crystal  symmetry  system  functional  remark  substitution energy [eV]
Mg<sub>2</sub>RuGa  P6<sub>3</sub>/mmc  Mn<sub>Ru</sub> defect, substitution level 1/8  PBEsol  doubtful  1.29
MnPdNiAu  I-4m2  Li<sub>Ni</sub> defect, substitution level 1/8  r2SCAN  doubtful  -1.20
MoO<sub>2</sub>  Fm-3m  P<sub>O</sub> defect, substitution level 1/32  LDA  doubtful: it includes the strain energy of another functional's geometry  7.52
HfNb3C4  Cmmm  Ti substituting for Nb (site 1 of 2), 1 in 12  PBEsol  -  -0.62
Ni<sub>3</sub>Sb  Pm-3n  Pb<sub>Sb</sub> defect, substitution level 1/8  PET-MAD-S 1.6 (machine-learned potential)  -  1.18
MnB<sub>2</sub>GeO<sub>6</sub>  R-3  Si<sub>B</sub> defect, substitution level 1/8  MS-PBEl  doubtful: it includes the strain energy of another functional's geometry  1.72
WSi<sub>4</sub>C<sub>5</sub>  R3m  vanadium replacing W, substitution level 1/4  mBEEF  doubtful: it includes the strain energy of another functional's geometry  -1.29
Cu<sub>2</sub>SnTe<sub>3</sub>  Cm  Ag<sub>Cu</sub> defect, substitution level 1/10  PET-OMAD-S (machine-learned potential)  -  0.10